Crystal & Space group & System & Method & Remark & Result \\
\hline
adsorbate-free α-Al$_{2}$O$_{3}$(0001) & - & ordered monolayer of the phosphonic acid C6H2F5O3P (R-PO(OH)2 → RPO3H* + H*, R = pentafluorophenyl, H* on a surface anion), 2.04 molecules per nm², 2 per cell & optB88-vdW on rev-vdW-DF2 geometries & this kind of calculation missed its lab check; such changes were mostly too negative; protons moved, so the layer isn't quite the equation's product; includes a rearrangement of the surface & change in work function on coating (the step in the vacuum level, with no band bending) 1.09 eV \\
gallium mononitride (GaN) & - & tin-manganese pair (Sn$_{Ga}$–Mn$_{Ga}$), charge +1, spin 2, about C1 symmetry, nucleus: Ga with 4 N at 1.92 to 1.96 Å, 3.26 Å from the atom with the most spin & r²SCAN on HSE06 geometries & - & quadrupole coupling eQVzz/h of ⁶⁹Ga 10.3 MHz; net spin on the atom (in its Voronoi cell) 0.015 electrons \\
interstitial C near the interface of HfO2/SiO2 on Si(001) (model 2) & - & 0.1 Å into the amorphous SiO2 from interface 3, the second interface of SiO2 with HfO2, bonded to 2 O + 1 Si at charge +2, bonded to 1 Hf + 1 O + 1 Si at charge -1, Fermi level at the VBM of Si, against graphite & HSE06 hybrid DFT & one site in one model; includes a wider rearrangement of the stack; not converged with the cell's size; not checked against measurements & formation energy (charge +2) 2.77 eV; formation energy (charge +1) 3.45 eV \\
rhombohedral barium titanium oxide & - & interstitial tantalum, in the growth that favours it most, with chemical potentials relative to the elements of 0 eV for Ta & r²SCAN with HSE06 band edges & a lower state may be missing; the guest may have taken a host atom's site; not checked against measurements & formation energy with Fermi level at valence band top (charge +4) -8.53 eV; formation energy with Fermi level in mid gap -0.61 eV \\
single Au adatom at a close-packed step on the Rh(100) surface & - & - & DFT (PBEsol) & the same calculation in r2SCAN+rVV10 missed its lab check on metal adatoms & adsorption energy at the step's foot, from the free atom (negative if bound) -4.146 eV \\
amorphous In2O3 & - & In atom (bonded to 6 O; 2.54 Å from the defect) at interstitial H (charge +1; as a hydroxyl; nearest metals In at 2.5 Å, In at 2.6 Å, In at 2.6 Å, In at 3.0 Å and In at 3.4 Å) & r2SCAN meta-GGA & not checked against measurements; a learned potential made the glass; without the cell's charged background, about 0.2 eV higher per unit of positive charge; with the core hole its sign may differ & initial-state In 1s binding-energy shift (relative to its element's mean in the defect-free film) -0.07 eV; initial-state In 1s binding-energy shift (relative to the same atom without the defect) 0.18 eV \\
the aqueous oxidation of the Si-Ge bond of SiH2(GeH3)-GeH3 (a cluster model of SiGe) by HO2⁻ & - & 2 further explicit waters, etchant at 1 mol/L, an alternative to the lowest path found, multistep oxidation & LC-ωPBE-D3(BJ)/SMD//B3LYP-D4 & this method missed its lab check; rough, as a constrained structure stands in for a saddle; ωB97M-V's barriers for Ge and SiGe are far above those from measured etch rates & Gibbs energy barrier at 25 °C (largest rise from the reactants or any minimum reached first) 103.1 kJ/mol \\
the aqueous oxidation of the Si-H bond of Si(GeH3)3-H (a cluster model of SiGe) by peracetic acid with HF & - & 3 further explicit waters, etchant at 1 mol/L, its parts already together, one-step oxidation & ωB97M-V/C-PCM//B3LYP-D4 & this method missed its lab check; the change with temperature is unreliable & log10 of the Eyring rate per bond in s⁻¹ (80 °C, 1 mol/L of preassociated etchant) -10.5 \\
the aqueous half-reaction [PtCl(OH)5]²⁻ + 2 H⁺ + 2 e⁻ ⇌ [PtCl(OH)3]²⁻ + 2 H2O & - & - & r²SCAN-D4/SMD//B3LYP-D4 with 12 explicit outer waters & the method's mean absolute error on like measurements is 0.30 V & standard reduction potential vs SHE 0.62 V \\
clean (101) surface of anatase TiO$_{2}$ & - & band of the Mo-O stretch of O bonded to Mo and Ti (one mode per cell) at the reacting site after the step MoO2Cl2 → MoO2Cl* + Cl*, 1.2 nm² cell & DFT (PBEsol) & not checked against measurements; the product may have lower forms; rough, from few k-points & infrared intensity (per cell, summed over both in-plane directions) 330 km/mol \\
the gas-phase protolysis MoI4 + N2H4 → Mo(NH2NH)I3 + HI & - & - & ωB97M-V//ωB97X-D3(BJ) & this method missed its lab check on activation energies; the saddle lies below the separated products & activation enthalpy at 298 K (from separated reactants, triplet path) -12.7 kJ/mol \\
gaseous InCl3(PMe3) & - & name: trichloro(trimethylphosphine)indium & G0W0@ωB97X-D3(BJ)//ωB97X-D3(BJ) & not checked against measurements & binding energy of occupied level 14 (counted from the highest, with levels of like energy grouped) 23.9 eV; binding energy of occupied level 15 (counted from the highest, with levels of like energy grouped) 23.9 eV; binding energy of occupied level 16 (counted from the highest, with levels of like energy grouped) 24.8 eV; binding energy of occupied level 17 (counted from the highest, with levels of like energy grouped) 25.0 eV; binding energy of occupied level 18 (counted from the highest, with levels of like energy grouped) 25.3 eV; binding energy of occupied level 19 (counted from the highest, with levels of like energy grouped) 25.8 eV \\
B3-type Al$_{0.75}$Sc$_{0.25}$N with cation-site occupancies of 8.33% Mg and 8.33% Zr & - & stress-free, one quasi-random Al28Sc12Zr4Mg4N48 cell & DFT (PBEsol) & not checked against measurements & energy relative to the wurtzite phase 113.5 meV per formula unit \\
freestanding ZrO$_{2}$ membrane with (100) faces and 6 cation layers, derived from the polar oIII polymorph (Pca2_1) & - & polar axis c, with 1 × (O replaced by 2 F) on each face per 26 Å² cell & r²SCAN on r²SCAN+rVV10 geometries & not checked against measurements; the bare film is only metastable & energy change from the bare film (per O replaced by 2 F, taking up HF and giving off H2O, negative if favorable) -2.619 eV \\
beta-Ga2O3 & C2/m & Sr on Ga's site, charge +1, spin 1, on the Ga site with 6 O at a mean 2.00 Å, about Cs symmetry, nucleus: Sr with 7 O at 2.25 to 2.87 Å, part of the defect, 2.39 Å from the atom with the most spin & HSE06 hybrid DFT & a lower, rearranged state exists; the isotropic part lacks core polarization & principal ⁸⁷Sr hyperfine value (smallest in size) -2.16 MHz; principal ⁸⁷Sr hyperfine value (middle in size) -5.17 MHz; principal ⁸⁷Sr hyperfine value (largest in size) -11.0 MHz \\
interstitially incorporated P in amorphous Ni$_{60}$Nb$_{40}$ & - & relaxed from the largest voids, mean over sites & r2SCAN meta-GGA & a learned potential made the glass & Bader charge of P (at the easiest hop's saddle) -0.89 e; Bader volume of P (at the easiest hop's saddle) 14.5 Å³; magnetic moment of P (at the easiest hop's saddle) 0 μB; distance from P to its nearest atom (at the easiest hop's saddle) 2.10 Å \\